| formula | symmetry | system | method | surface energy [J/m2] |
|---|---|---|---|---|
| lithium gallium bromide LiGaBr₄ | P2₁/c, #14 | (010) face, top layer Li, then Br | r2SCAN+rVV10 | 0.19 |
| intermetallic Zr₂Zn | I4/mmm, #139 | (001) face, top layer Zr, then Zn | DFT-r2SCAN | 2.05 |